As measured, unstrained RbIBr2 (orthorhombic, Pnma) has a density of 3.84 g/cm³. We ran hybrid DFT (HSE06) on rubidium dibromoiodide in R-3m, #166 (uniaxially strained by +2.4% along [0001]) and found that its lattice parameter a is 5.551 Å, its lattice constant c is 25.02 Å, its D_calc is 2.778 g cm⁻³, its average nearest-neighbour interatomic distance is 2.912 Å, its minimum first-shell distance around I is 2.708 Å and its longest I–X distance (X = first-shell neighbor) is 2.708 Å. Experimentally, unstrained Np1 Sn3 (Pm-3m) has an ordered moment of 0.28 μB (for Np). We ran HISS on Np1 Sn3 in P4/mmm, #123 ((100) in-plane biaxial strain of +0.5%) and found that its N(E) within ~0.4 eV of EF is 0.390 states/eV per atom and its maximum site-projected spin moment is 3.872 Bohr magnetons. We ran DFT (LDA) on As4 B1 Ga2 In1 in P-4m2, #115 (remark: doubtful: the gap is so narrow that the bands may be inverted) and found that its hole effective mass mh* harmonically averaged over directions is 0.056 mₑ. When Hf1 Mo1 Si1 in Pnma, #62 is calculated with DFT-PBEsol, the V/N is 16 Å³ per atom.